Simulation summary

crystal, space group, system, functional, calculated band-gap energy [eV]
NaCuSe, No. 194, -, HSE06 hybrid DFT, 1.17
Ca3Zn4Si2, No. 8, without spin polarization, r2SCAN meta-GGA, 0.00
KLiSiN2, No. 66, -, HSE06 hybrid DFT, 4.27
Tl2CuNbS4, No. 70, -, DD-r²SCANH with spin-orbit coupling, 2.56
KTl2CrCl6, No. 148, -, HSE06 hybrid DFT, 3.38
Li6LuSb3, No. 166, -, r2SCAN meta-GGA, 0.36
Th4Rh7Ge6, Im-3m, -, r2SCAN meta-GGA, 0.00
KCN, No. 160, -, HSE06 hybrid DFT, 6.71
RbMnCrS2, No. 131, -, r2SCAN meta-GGA, 0.77
Mn4TiS8, No. 12, -, DFT (PBEsol), 0.00
Sr2Pd2Sb, C2/c, -, r²SCAN+rVV10, 0.00
Ca2RuH4, No. 139, -, r²SCANh, 0.47